crystal & system & method & remark & molecular adsorption energy (negative if bound) [eV] \\
\hline
amorphous SiO$_{2}$ with 4.1 OH per 100 Å² of surface & tricarbonyl(1,3-cyclohexadiene)ruthenium adsorbed on a full inhibitor layer of acetic acid (bound by AcOH + OH* → C2H3O2* + H2O; 3.4 per nm²), 1.45 nm² surface unit cell & HSE06-D3(BJ)//r2SCAN+rVV10 & not checked against measurements; one patch of a glass that a learned potential made; the slab has a lower form & -0.75 \\